Formula & System & Method & Remark & Result \\
\hline
pair of neutral Be and As atoms in vacuum & lowest unrestricted SCF solution located & scalar-relativistic r²SCAN & - & Nα − Nβ at R = 0.1 Å 1; Nα − Nβ at R = 0.125 Å 1; Nα − Nβ at R = 0.15 Å 1; Nα − Nβ at R = 0.2 Å 1; Nα − Nβ at R = 0.25 Å 1; Nα − Nβ at R = 0.3 Å 1 \\
pair of neutral Cd and Lu atoms in vacuum & lowest unrestricted SCF solution located & scalar-relativistic r²SCAN & spin-contaminated, so the true ground state's may differ & Nα − Nβ at R = 2.2 Å 1; Nα − Nβ at R = 2.4 Å 1 \\
pair of neutral He and Y atoms in vacuum & lowest unrestricted SCF solution located & scalar-relativistic Hartree-Fock & unlike r2SCAN's & Nα − Nβ at R = 0.15 Å 5; Nα − Nβ at R = 0.3 Å 5; Nα − Nβ at R = 0.8 Å 1; Nα − Nβ at R = 0.9 Å 1 \\
pair of neutral Ru and Te atoms in vacuum & lowest unrestricted SCF solution located & scalar-relativistic LDA & unlike r2SCAN's & Nα − Nβ at R = 1.8 Å 0.00; Nα − Nβ at R = 2 Å 2 \\
pair of neutral K and Ta atoms in vacuum & lowest unrestricted SCF solution located & scalar-relativistic r²SCAN & - & Nα − Nβ at R = 1.3 Å 4; Nα − Nβ at R = 1.4 Å 4; Nα − Nβ at R = 1.5 Å 4; Nα − Nβ at R = 1.6 Å 4; Nα − Nβ at R = 1.8 Å 4; Nα − Nβ at R = 2 Å 4 \\
an isolated pair of neutral Y and Hf atoms & lowest electronic state found, spin-unrestricted & scalar-relativistic r²SCAN & - & Nα − Nβ at R = 0.35 Å 3; Nα − Nβ at R = 0.4 Å 1; Nα − Nβ at R = 0.45 Å 1; Nα − Nβ at R = 0.5 Å 1; Nα − Nβ at R = 0.6 Å 1; Nα − Nβ at R = 0.7 Å 1 \\
an isolated pair of neutral Ne and Br atoms & lowest electronic state found, spin-unrestricted & scalar-relativistic r²SCAN & - & Nα − Nβ at R = 1 Å 1; Nα − Nβ at R = 1.1 Å 1; Nα − Nβ at R = 1.2 Å 1; Nα − Nβ at R = 1.3 Å 1; Nα − Nβ at R = 1.4 Å 1; Nα − Nβ at R = 1.5 Å 1 \\
pair of neutral K and Lu atoms in vacuum & lowest unrestricted SCF solution located & scalar-relativistic r²SCAN & - & Nα − Nβ at R = 3 Å 2; Nα − Nβ at R = 3.25 Å 2 \\
pair of neutral Kr and Rh atoms in vacuum & lowest unrestricted SCF solution located & scalar-relativistic r²SCAN & spin-contaminated, so the true ground state's may differ & Nα − Nβ at R = 0.35 Å 1 \\
pair of neutral Sc and Lu atoms in vacuum & lowest unrestricted SCF solution located & scalar-relativistic MP2 & less sure, as one determinant describes the pair poorly; unlike r2SCAN's & Nα − Nβ at R = 2.4 Å 0.00 \\
pair of neutral P and Bi atoms in vacuum & lowest unrestricted SCF solution located & scalar-relativistic r²SCAN & - & Nα − Nβ at R = 1.4 Å 0.00; Nα − Nβ at R = 1.5 Å 0.00; Nα − Nβ at R = 1.6 Å 0.00; Nα − Nβ at R = 1.8 Å 0.00; Nα − Nβ at R = 2 Å 0.00; Nα − Nβ at R = 2.2 Å 0.00 \\
pair of neutral Cl and Ar atoms in vacuum & lowest unrestricted SCF solution located & scalar-relativistic r²SCAN & - & Nα − Nβ at R = 1.6 Å 1; Nα − Nβ at R = 1.8 Å 1; Nα − Nβ at R = 2 Å 1; Nα − Nβ at R = 2.2 Å 1; Nα − Nβ at R = 2.4 Å 1; Nα − Nβ at R = 2.6 Å 1 \\
an isolated pair of neutral Ar and Pt atoms & lowest electronic state found, spin-unrestricted & scalar-relativistic CCSD(T) & unlike r2SCAN's & Nα − Nβ at R = 2.4 Å 0.00; Nα − Nβ at R = 2.6 Å 0.00 \\
pair of neutral Tc and Ag atoms in vacuum & lowest unrestricted SCF solution located & scalar-relativistic r²SCAN & - & Nα − Nβ at R = 2.4 Å 4 \\
an isolated pair of neutral Si and Hg atoms & lowest electronic state found, spin-unrestricted & scalar-relativistic r²SCAN & - & Nα − Nβ at R = 1.2 Å 2; Nα − Nβ at R = 1.3 Å 2; Nα − Nβ at R = 1.4 Å 2; Nα − Nβ at R = 1.5 Å 2; Nα − Nβ at R = 1.6 Å 2; Nα − Nβ at R = 1.8 Å 2 \\
an isolated pair of neutral Ca and I atoms & lowest electronic state found, spin-unrestricted & scalar-relativistic Hartree-Fock & unlike r2SCAN's & Nα − Nβ at R = 1.3 Å 3 \\
pair of neutral Sc and Xe atoms in vacuum & lowest unrestricted SCF solution located & scalar-relativistic r²SCAN & spin-contaminated, so the true ground state's may differ & Nα − Nβ at R = 0.3 Å 1; Nα − Nβ at R = 0.35 Å 1; Nα − Nβ at R = 2.2 Å 1; Nα − Nβ at R = 2.4 Å 1; Nα − Nβ at R = 2.6 Å 1; Nα − Nβ at R = 2.8 Å 1 \\
pair of neutral Al and Mo atoms in vacuum & lowest unrestricted SCF solution located & scalar-relativistic r²SCAN & - & Nα − Nβ at R = 0.2 Å 1; Nα − Nβ at R = 0.25 Å 1; Nα − Nβ at R = 0.3 Å 1; Nα − Nβ at R = 0.35 Å 1; Nα − Nβ at R = 0.4 Å 1; Nα − Nβ at R = 0.45 Å 1 \\
pair of neutral P and S atoms in vacuum & lowest unrestricted SCF solution located & scalar-relativistic r²SCAN & - & Nα − Nβ at R = 0.125 Å 1; Nα − Nβ at R = 0.15 Å 1; Nα − Nβ at R = 0.2 Å 1; Nα − Nβ at R = 0.25 Å 1; Nα − Nβ at R = 0.3 Å 1; Nα − Nβ at R = 0.35 Å 1 \\
pair of neutral Ne and Re atoms in vacuum & lowest unrestricted SCF solution located & scalar-relativistic r²SCAN & - & Nα − Nβ at R = 1.2 Å 3; Nα − Nβ at R = 1.3 Å 3; Nα − Nβ at R = 1.4 Å 3; Nα − Nβ at R = 1.5 Å 3; Nα − Nβ at R = 1.6 Å 3; Nα − Nβ at R = 1.8 Å 5 \\
an isolated pair of neutral Li and Re atoms & lowest electronic state found, spin-unrestricted & scalar-relativistic MP2 & unlike r2SCAN's & Nα − Nβ at R = 0.3 Å 2; Nα − Nβ at R = 0.35 Å 2; Nα − Nβ at R = 0.4 Å 2; Nα − Nβ at R = 0.45 Å 2; Nα − Nβ at R = 0.7 Å 2; Nα − Nβ at R = 0.8 Å 2 \\
pair of neutral Sr and In atoms in vacuum & lowest unrestricted SCF solution located & scalar-relativistic MP2 & unlike r2SCAN's & Nα − Nβ at R = 0.4 Å 1 \\
pair of neutral V and Ru atoms in vacuum & lowest unrestricted SCF solution located & scalar-relativistic r²SCAN & spin-contaminated, so the true ground state's may differ & Nα − Nβ at R = 1.8 Å 1 \\
pair of neutral Ca and Mo atoms in vacuum & lowest unrestricted SCF solution located & scalar-relativistic MP2 & unlike r2SCAN's & Nα − Nβ at R = 1.3 Å 2; Nα − Nβ at R = 1.4 Å 2; Nα − Nβ at R = 1.5 Å 2; Nα − Nβ at R = 1.6 Å 2; Nα − Nβ at R = 2.4 Å 6 \\
pair of neutral Cl and Pb atoms in vacuum & lowest unrestricted SCF solution located & scalar-relativistic r²SCAN & - & Nα − Nβ at R = 1.3 Å 1; Nα − Nβ at R = 1.4 Å 1; Nα − Nβ at R = 1.5 Å 1; Nα − Nβ at R = 1.6 Å 1; Nα − Nβ at R = 1.8 Å 1; Nα − Nβ at R = 2 Å 1 \\
pair of neutral Mn and Ga atoms in vacuum & lowest unrestricted SCF solution located & scalar-relativistic MP2 & less sure, as one determinant describes the pair poorly; unlike r2SCAN's & Nα − Nβ at R = 1.2 Å 0.00 \\
pair of neutral Zr and Tl atoms in vacuum & lowest unrestricted SCF solution located & scalar-relativistic ωB97M-V & unlike r2SCAN's & Nα − Nβ at R = 2.2 Å 1; Nα − Nβ at R = 2.6 Å 3 \\
pair of neutral He and Xe atoms in vacuum & lowest unrestricted SCF solution located & scalar-relativistic CCSD(T) & unlike r2SCAN's & Nα − Nβ at R = 0.45 Å 2 \\
pair of neutral Te and W atoms in vacuum & lowest unrestricted SCF solution located & scalar-relativistic r²SCAN & - & Nα − Nβ at R = 1 Å 0.00; Nα − Nβ at R = 1.1 Å 0.00; Nα − Nβ at R = 1.2 Å 0.00; Nα − Nβ at R = 1.3 Å 0.00; Nα − Nβ at R = 1.4 Å 2; Nα − Nβ at R = 1.5 Å 2 \\
pair of neutral C and O atoms in vacuum & lowest unrestricted SCF solution located & scalar-relativistic r²SCAN & - & Nα − Nβ at R = 0.25 Å 2; Nα − Nβ at R = 0.3 Å 2; Nα − Nβ at R = 0.45 Å 0.00; Nα − Nβ at R = 0.5 Å 0.00; Nα − Nβ at R = 0.6 Å 0.00; Nα − Nβ at R = 0.7 Å 0.00 \\
pair of neutral Fe and Se atoms in vacuum & lowest unrestricted SCF solution located & scalar-relativistic PBE0 & unlike r2SCAN's & Nα − Nβ at R = 0.4 Å 0.00; Nα − Nβ at R = 1.1 Å 4; Nα − Nβ at R = 1.4 Å 2 \\
pair of neutral Mn and Pt atoms in vacuum & lowest unrestricted SCF solution located & scalar-relativistic LDA & unlike r2SCAN's & Nα − Nβ at R = 1.1 Å 1; Nα − Nβ at R = 1.4 Å 1 \\